Al5 Sr2 Zn3 in No. 115 / r2SCAN / theoretical energy gap 0.00 eV
RuCu3 in I4/mmm / r²SCAN+D3(BJ)-ATM / theoretical energy gap 0.00 eV